When anti-ThCr2Si2-type Gd$_2$BiO$_2$ (+1.5% shear strain between [100] and [001]) is calculated with r2SCAN meta-GGA, the theoretical band gap is 0.0 eV.
We ran r2SCAN meta-GGA on hexagonal K$_2$PbSnO$_4$ (P$\bar{6}$m2, #187) (remark: doubtful) and found that its hole effective mass m$_h$* harmonically averaged over directions is 8.730 m_0.